Relaxed structures from a DFT study of S on Si's site at the 90° Shockley partial in Si (Fd-3m)

They can include metastable forms and reference structures, such as a clean host or a free molecule. Learned potentials proposed many of the starting structures, and made any amorphous part.

The defect in the dipole's cell (SSi575), relaxed in r2SCAN:
576
Lattice="18.8602 -18.9094 0.0129 21.0645 18.9094 -0.0214 0 0 15.3992" pbc="T T T"
Si 19.636 -16.151 0.033
Si 21.825 -15.352 0.027
Si 15.066 -12.996 0.026
Si 21.734 -12.996 0.017
Si 17.289 -12.203 0.024
Si 23.918 -12.17 0.011
Si 10.551 -9.867 0.022
Si 17.262 -9.836 0.016
Si 23.889 -9.831 0.003
Si 19.488 -9.051 0.011
Si 19.522 -6.689 0.008
Si 8.258 -5.886 0.015
Si 15.072 -5.893 0.006
Si 21.751 -5.9 0.002
Si 34.746 -3.567 0.05
Si 8.183 -3.513 0.004
Si 15.172 -3.527 0.002
Si 21.866 -3.54 0
Si 30.507 -2.887 0.013
Si 3.672 -2.76 0.03
Si 17.447 -2.752 0
Si 17.752 -0.403 0.008
Si 20.271 2.75 0.001
Si 33.999 2.723 0.04
Si 7.341 2.789 0.005
Si 13.748 2.896 0.013
Si 22.525 3.539 0.001
Si 36.216 3.547 0.02
Si 15.957 3.61 0.002
Si 29.387 5.782 0.025
Si 16.016 5.946 0.004
Si 22.624 5.899 0.001
Si 31.618 6.64 0.011
Si 18.226 6.718 0
Si 24.872 6.668 0.006
Si 24.896 9.037 0.005
Si 18.243 9.066 0.007
Si 13.838 9.843 0.016
Si 27.132 9.816 0.018
Si 20.452 9.854 0.001
Si 13.802 12.181 0.043
Si 20.413 12.21 0.005
Si 27.103 12.195 0.007
Si 15.985 12.992 0.018
Si 22.624 12.994 0.003
Si 22.526 15.353 0.008
Si 18.06 16.154 0.025
Si 3.34 -0.401 0.094
Si 36.544 -0.406 0.071
Si 1.072 0.396 0.053
Si 7.629 0.426 0.078
Si 34.245 0.356 0.121
Si 29.374 3.363 0.059
Si 13.352 0.614 0.26
Si 11.138 0.616 1.255
Si 11.72 -3.424 1.808
Si 10.581 2.868 1.759
Si 18.423 -12.985 1.946
Si 25.024 -12.961 1.923
Si 20.631 -12.197 1.94
Si 13.902 -9.848 1.937
Si 20.599 -9.84 1.933
Si 27.184 -9.82 1.899
Si 16.14 -9.052 1.943
Si 29.403 -9.094 1.917
Si 9.433 -9.045 1.948
Si 22.807 -9.042 1.931
Si 29.386 -6.774 1.918
Si 16.172 -6.678 1.941
Si 22.839 -6.69 1.925
Si 9.435 -6.639 1.935
Si 18.419 -5.901 1.934
Si 25.056 -5.91 1.914
Si 11.687 -5.824 1.872
Si 25.166 -3.557 1.91
Si 18.527 -3.538 1.934
Si 27.392 -2.791 1.928
Si 14.059 -2.699 1.906
Si 20.78 -2.748 1.92
Si 27.928 -0.473 1.879
Si 21.072 -0.398 1.905
Si 23.355 0.383 1.85
Si 37.683 0.41 1.942
Si 23.643 2.733 1.91
Si 4.075 2.759 1.942
Si 16.972 2.76 1.93
Si 25.943 3.471 1.908
Si 6.227 3.606 1.908
Si 19.199 3.55 1.926
Si 12.715 3.732 1.917
Si 32.743 5.834 1.941
Si 19.299 5.906 1.924
Si 26.002 5.85 1.916
Si 12.736 6.039 1.924
Si 14.948 6.749 1.927
Si 21.525 6.698 1.923
Si 8.342 6.766 1.859
Si 28.275 9.009 1.937
Si 14.946 9.079 1.934
Si 21.554 9.058 1.926
Si 23.781 9.842 1.926
Si 17.144 9.862 1.928
Si 17.1 12.208 1.933
Si 23.752 12.208 1.929
Si 19.296 12.998 1.929
Si 25.976 13.003 1.931
Si 19.192 15.349 1.932
Si 21.382 16.145 1.928
Si 21.06 18.503 1.939
Si 16.319 -16.138 1.961
Si 18.522 -15.342 1.957
Si 13.913 -12.234 1.952
Si 31.548 -5.928 1.969
Si 31.501 -3.572 2.031
Si 4.829 -3.538 1.957
Si 7.053 -2.708 1.962
Si 33.651 -2.743 1.979
Si 14.534 -0.371 2.006
Si 33.005 -0.449 2.036
Si 4.473 0.411 2.013
Si 16.753 0.405 1.953
Si 30.511 2.565 2.01
Si 32.78 3.439 1.959
Si 28.267 6.601 1.954
Si 6.788 -0.342 2.113
Si 30.399 0.181 2.367
Si 11.235 -0.341 3.465
Si 26.65 0.328 3.701
Si 9.47 3.682 3.695
Si 26.089 -9.072 3.833
Si 26.092 -6.745 3.841
Si 12.793 -6.628 3.829
Si 28.306 -6.045 3.848
Si 21.752 -5.899 3.848
Si 28.326 -3.741 3.85
Si 21.864 -3.544 3.838
Si 24.096 -2.759 3.825
Si 10.658 -2.648 3.756
Si 24.389 -0.412 3.779
Si 36.607 -0.4 3.846
Si 34.331 0.382 3.806
Si 13.689 2.784 3.823
Si 20.281 2.751 3.845
Si 22.536 3.538 3.831
Si 15.905 3.559 3.849
Si 15.993 5.912 3.849
Si 22.635 5.902 3.84
Si 9.452 6.007 3.76
Si 18.208 6.696 3.846
Si 24.884 6.675 3.835
Si 11.644 6.775 3.845
Si 18.232 9.048 3.846
Si 11.636 9.095 3.848
Si 24.913 9.053 3.843
Si 27.146 12.244 3.849
Si 19.645 -16.145 3.882
Si 21.831 -15.344 3.878
Si 15.079 -12.992 3.873
Si 21.734 -12.993 3.866
Si 17.299 -12.201 3.871
Si 23.926 -12.196 3.857
Si 10.549 -9.867 3.872
Si 23.89 -9.853 3.852
Si 17.269 -9.838 3.863
Si 19.494 -9.053 3.858
Si 12.778 -9.027 3.854
Si 19.527 -6.693 3.853
Si 15.056 -5.866 3.864
Si 8.321 -5.806 3.868
Si 34.775 -3.57 3.874
Si 15.13 -3.489 3.867
Si 8.308 -3.39 3.859
Si 3.648 -2.769 3.872
Si 17.425 -2.738 3.859
Si 3.323 -0.408 3.881
Si 17.731 -0.389 3.912
Si 1.086 0.403 3.863
Si 13.435 0.427 3.898
Si 20.004 0.399 3.856
Si 27.032 2.665 3.853
Si 34.016 2.738 3.872
Si 7.296 2.891 3.859
Si 29.378 3.348 3.943
Si 36.231 3.555 3.864
Si 29.382 5.773 3.897
Si 31.615 6.64 3.868
Si 20.442 9.842 3.85
Si 27.154 9.849 3.851
Si 13.842 9.854 3.851
Si 13.813 12.189 3.862
Si 20.405 12.199 3.851
Si 15.998 12.992 3.855
Si 22.614 12.985 3.851
Si 22.51 15.343 3.851
Si 18.085 16.155 3.854
Si 30.445 -2.853 4.029
Si 7.701 0.6 4.129
Si 29.972 -0.605 4.612
Si 9.906 0.606 5.128
Si 27.731 -0.606 5.527
Si 10.447 2.85 5.628
Si 11.709 -3.432 5.742
Si 23.341 0.398 5.718
Si 12.661 3.584 5.75
Si 8.357 6.745 5.711
Si 16.312 -16.145 5.813
Si 18.517 -15.351 5.81
Si 18.419 -12.992 5.8
Si 25.023 -12.947 5.796
Si 13.947 -12.198 5.797
Si 20.627 -12.204 5.793
Si 13.918 -9.823 5.778
Si 20.59 -9.848 5.787
Si 27.195 -9.831 5.753
Si 22.798 -9.057 5.776
Si 29.4 -9.068 5.786
Si 9.429 -9.046 5.795
Si 16.154 -9.041 5.786
Si 16.183 -6.675 5.778
Si 22.819 -6.71 5.774
Si 29.4 -6.747 5.791
Si 9.432 -6.645 5.791
Si 31.602 -5.997 5.826
Si 18.428 -5.9 5.776
Si 25.03 -5.939 5.765
Si 11.68 -5.829 5.767
Si 4.814 -3.556 5.787
Si 25.097 -3.603 5.763
Si 18.538 -3.541 5.77
Si 27.306 -2.887 5.751
Si 33.711 -2.779 5.809
Si 7.023 -2.711 5.776
Si 14.019 -2.692 5.816
Si 20.79 -2.746 5.762
Si 21.091 -0.398 5.76
Si 33.47 -0.411 5.801
Si 4.311 0.405 5.833
Si 16.597 0.412 5.837
Si 37.717 0.406 5.764
Si 23.62 2.748 5.76
Si 4.078 2.77 5.79
Si 16.96 2.755 5.776
Si 19.196 3.543 5.766
Si 25.899 3.511 5.75
Si 32.87 3.522 5.814
Si 6.236 3.627 5.803
Si 12.705 5.929 5.754
Si 19.297 5.903 5.769
Si 25.983 5.88 5.765
Si 32.791 5.892 5.791
Si 28.242 6.642 5.787
Si 14.913 6.71 5.768
Si 21.527 6.688 5.766
Si 21.554 9.05 5.771
Si 28.263 9.034 5.778
Si 14.929 9.054 5.773
Si 17.137 9.832 5.769
Si 23.781 9.83 5.77
Si 17.105 12.176 5.766
Si 23.747 12.196 5.772
Si 19.297 12.991 5.776
Si 25.97 12.987 5.773
Si 19.202 15.347 5.776
Si 21.394 16.146 5.779
Si 21.111 18.512 5.778
Si 31.589 -3.677 5.873
Si 6.522 -0.376 5.888
Si 14.273 -0.332 5.943
Si 30.657 2.667 5.895
Si 31.294 0.375 6.226
Si 9.809 -0.374 7.316
Si 26.74 0.336 7.499
Si 10.405 -2.682 7.6
Si 24.436 -0.408 7.613
Si 9.465 3.671 7.587
Si 9.442 5.994 7.637
Si 19.646 -16.148 7.735
Si 21.832 -15.348 7.729
Si 15.076 -12.99 7.727
Si 21.74 -12.991 7.718
Si 17.297 -12.198 7.725
Si 23.925 -12.163 7.712
Si 10.55 -9.86 7.723
Si 17.264 -9.833 7.716
Si 23.899 -9.821 7.704
Si 12.786 -9.047 7.704
Si 19.489 -9.049 7.711
Si 26.106 -9.041 7.677
Si 12.815 -6.662 7.678
Si 19.519 -6.689 7.707
Si 26.126 -6.702 7.688
Si 8.255 -5.884 7.715
Si 15.071 -5.891 7.705
Si 21.746 -5.9 7.699
Si 28.338 -5.936 7.707
Si 28.386 -3.592 7.708
Si 34.812 -3.631 7.701
Si 8.18 -3.511 7.705
Si 15.172 -3.525 7.701
Si 21.851 -3.541 7.695
Si 3.675 -2.763 7.729
Si 17.447 -2.75 7.696
Si 24.083 -2.751 7.68
Si 17.755 -0.401 7.7
Si 36.734 -0.407 7.716
Si 19.999 0.401 7.673
Si 34.528 0.374 7.703
Si 27.025 2.692 7.653
Si 34.026 2.711 7.741
Si 7.339 2.787 7.705
Si 20.27 2.752 7.694
Si 13.75 2.895 7.711
Si 29.333 3.441 7.727
Si 22.523 3.54 7.688
Si 15.958 3.613 7.697
Si 36.233 3.556 7.727
Si 29.364 5.833 7.712
Si 22.623 5.9 7.695
Si 16.015 5.951 7.696
Si 31.611 6.65 7.709
Si 11.647 6.735 7.676
Si 18.228 6.717 7.696
Si 24.869 6.67 7.695
Si 24.893 9.038 7.701
Si 11.644 9.056 7.679
Si 18.244 9.065 7.698
Si 13.85 9.819 7.71
Si 20.454 9.849 7.698
Si 27.131 9.816 7.709
Si 13.83 12.148 7.734
Si 20.415 12.205 7.7
Si 27.101 12.195 7.703
Si 16.019 12.944 7.695
Si 22.627 12.991 7.701
Si 22.53 15.35 7.703
Si 18.106 16.137 7.708
Si 30.599 -2.856 7.823
Si 3.35 -0.402 7.798
Si 1.091 0.398 7.76
Si 7.621 0.424 7.781
Si 13.356 0.613 7.96
Si 31.165 -0.626 8.36
Si 11.14 0.614 8.954
Si 33.331 -0.609 9.446
Si 11.721 -3.422 9.508
Si 27.563 -0.429 9.525
Si 23.317 0.392 9.547
Si 10.583 2.865 9.458
Si 18.425 -12.987 9.648
Si 25.023 -12.965 9.623
Si 13.897 -12.252 9.648
Si 20.631 -12.198 9.641
Si 13.893 -9.859 9.636
Si 20.596 -9.842 9.633
Si 27.184 -9.827 9.598
Si 16.133 -9.06 9.642
Si 29.402 -9.107 9.613
Si 9.43 -9.04 9.648
Si 22.804 -9.044 9.629
Si 29.396 -6.789 9.613
Si 16.166 -6.683 9.641
Si 22.83 -6.693 9.622
Si 9.434 -6.636 9.635
Si 18.413 -5.904 9.633
Si 25.044 -5.913 9.61
Si 11.687 -5.821 9.573
Si 25.131 -3.561 9.606
Si 18.518 -3.54 9.633
Si 33.748 -2.901 9.644
Si 27.345 -2.79 9.624
Si 14.061 -2.697 9.606
Si 20.768 -2.748 9.617
Si 21.049 -0.396 9.602
Si 23.623 2.741 9.607
Si 4.073 2.757 9.645
Si 16.975 2.763 9.629
Si 32.734 3.387 9.643
Si 25.916 3.489 9.602
Si 6.225 3.602 9.61
Si 19.204 3.551 9.626
Si 12.717 3.728 9.617
Si 32.721 5.803 9.63
Si 19.299 5.909 9.626
Si 25.99 5.865 9.615
Si 12.739 6.034 9.623
Si 14.953 6.74 9.627
Si 21.527 6.695 9.624
Si 8.341 6.76 9.558
Si 28.267 9.025 9.638
Si 14.954 9.066 9.635
Si 21.553 9.057 9.628
Si 17.153 9.85 9.629
Si 23.781 9.839 9.628
Si 17.115 12.191 9.633
Si 23.748 12.206 9.632
Si 19.307 12.989 9.631
Si 25.975 12.999 9.633
Si 19.21 15.339 9.631
Si 21.395 16.142 9.631
Si 16.329 -16.143 9.663
Si 18.528 -15.344 9.66
Si 31.591 -6.036 9.692
Si 31.583 -3.719 9.733
Si 4.825 -3.541 9.66
Si 7.049 -2.71 9.665
Si 14.542 -0.369 9.705
Si 4.462 0.408 9.726
Si 16.763 0.407 9.653
Si 37.72 0.407 9.66
Si 30.377 2.658 9.706
Si 28.252 6.625 9.654
Si 21.084 18.501 9.655
Si 6.78 -0.344 9.819
Si 29.749 0.361 9.873
Si 11.239 -0.341 11.164
Si 34.267 0.342 11.45
Si 9.47 3.678 11.394
Si 26.083 -9.08 11.529
Si 26.08 -6.754 11.534
Si 12.792 -6.63 11.528
Si 28.294 -6.058 11.529
Si 21.741 -5.905 11.546
Si 28.312 -3.755 11.525
Si 21.843 -3.55 11.538
Si 24.067 -2.76 11.525
Si 10.659 -2.648 11.456
Si 24.294 -0.406 11.507
Si 36.566 -0.413 11.525
Si 26.511 0.361 11.45
Si 33.987 2.707 11.546
Si 13.692 2.784 11.524
Si 22.536 3.537 11.542
Si 22.634 5.901 11.546
Si 9.451 6.002 11.459
Si 24.884 6.673 11.546
Si 11.644 6.766 11.543
Si 11.638 9.084 11.545
Si 24.911 9.051 11.549
Si 19.642 -16.15 11.588
Si 21.829 -15.348 11.58
Si 15.064 -13.01 11.568
Si 21.73 -12.997 11.567
Si 17.287 -12.213 11.569
Si 23.923 -12.201 11.557
Si 10.547 -9.871 11.568
Si 23.884 -9.858 11.55
Si 17.261 -9.848 11.562
Si 19.486 -9.06 11.557
Si 12.775 -9.03 11.552
Si 19.518 -6.7 11.552
Si 15.055 -5.867 11.564
Si 8.32 -5.805 11.57
Si 34.817 -3.616 11.59
Si 15.131 -3.489 11.568
Si 8.307 -3.39 11.56
Si 30.449 -2.899 11.627
Si 3.644 -2.771 11.58
Si 17.426 -2.738 11.562
Si 3.309 -0.411 11.601
Si 17.737 -0.388 11.618
Si 1.064 0.396 11.598
Si 13.439 0.427 11.598
Si 20.013 0.399 11.571
Si 26.982 2.689 11.561
Si 20.282 2.751 11.55
Si 7.297 2.888 11.56
Si 36.21 3.534 11.553
Si 15.909 3.558 11.552
Si 29.357 5.812 11.609
Si 15.995 5.911 11.554
Si 31.606 6.633 11.561
Si 18.209 6.698 11.553
Si 18.231 9.052 11.558
Si 13.854 9.813 11.567
Si 20.442 9.842 11.556
Si 27.153 9.848 11.561
Si 13.837 12.134 11.589
Si 20.402 12.199 11.562
Si 27.145 12.244 11.554
Si 16.015 12.955 11.568
Si 22.612 12.984 11.558
Si 22.505 15.342 11.562
Si 18.104 16.148 11.554
Si 29.316 3.412 11.66
Si 7.703 0.598 11.83
Si 29.848 -0.648 11.98
Si 9.91 0.605 12.826
Si 27.716 -0.614 13.186
Si 10.448 2.85 13.328
Si 27.19 -9.836 13.449
Si 11.71 -3.433 13.441
Si 27.289 -2.899 13.424
Si 8.356 6.741 13.408
Si 16.287 -16.156 13.51
Si 18.499 -15.362 13.507
Si 18.408 -13.001 13.498
Si 25.022 -12.95 13.495
Si 13.934 -12.214 13.492
Si 20.618 -12.212 13.492
Si 20.584 -9.855 13.485
Si 13.912 -9.835 13.475
Si 22.791 -9.063 13.474
Si 29.397 -9.078 13.477
Si 9.43 -9.05 13.495
Si 16.148 -9.049 13.485
Si 29.386 -6.759 13.474
Si 16.181 -6.68 13.478
Si 22.811 -6.716 13.471
Si 9.433 -6.648 13.49
Si 31.586 -6.004 13.513
Si 18.426 -5.904 13.478
Si 25.02 -5.945 13.457
Si 11.68 -5.831 13.466
Si 31.571 -3.678 13.505
Si 4.814 -3.557 13.491
Si 25.081 -3.607 13.452
Si 18.538 -3.544 13.475
Si 33.7 -2.799 13.491
Si 7.023 -2.712 13.478
Si 14.02 -2.693 13.517
Si 20.791 -2.749 13.472
Si 21.093 -0.4 13.49
Si 33.418 -0.447 13.481
Si 31.207 0.291 13.541
Si 4.315 0.404 13.537
Si 16.599 0.411 13.541
Si 23.345 0.394 13.479
Si 37.595 0.384 13.503
Si 23.619 2.746 13.477
Si 4.078 2.769 13.492
Si 16.961 2.754 13.48
Si 19.197 3.542 13.472
Si 25.898 3.505 13.485
Si 32.846 3.493 13.497
Si 6.236 3.625 13.503
Si 12.662 3.584 13.45
Si 12.705 5.929 13.457
Si 19.298 5.902 13.475
Si 25.984 5.875 13.481
Si 32.775 5.871 13.482
Si 28.243 6.639 13.517
Si 14.915 6.703 13.479
Si 21.527 6.688 13.472
Si 14.931 9.044 13.495
Si 21.554 9.049 13.476
Si 28.264 9.031 13.493
Si 17.134 9.838 13.486
Si 23.781 9.829 13.476
Si 17.097 12.187 13.5
Si 23.747 12.195 13.476
Si 19.289 12.999 13.487
Si 25.969 12.987 13.477
Si 19.186 15.357 13.497
Si 21.38 16.148 13.492
Si 21.036 18.506 13.502
Si 6.525 -0.377 13.591
Si 14.274 -0.332 13.644
Si 30.623 2.634 13.555
Si 9.814 -0.374 15.013
Si 10.407 -2.683 15.299
S 30.352 -0.677 15.317
Si 24.523 -0.416 15.347
Si 26.89 0.285 15.272
Si 9.466 3.674 15.287
Si 9.442 5.997 15.337
Si 12.786 -9.051 15.402
Si 26.095 -9.058 15.374
Si 12.815 -6.665 15.377
Si 26.101 -6.724 15.382
Si 28.311 -5.986 15.395
Si 28.325 -3.658 15.379
Si 24.105 -2.751 15.388
Si 19.996 0.399 15.389
Si 27.057 2.654 15.368
Si 11.646 6.741 15.376
Si 11.639 9.063 15.38
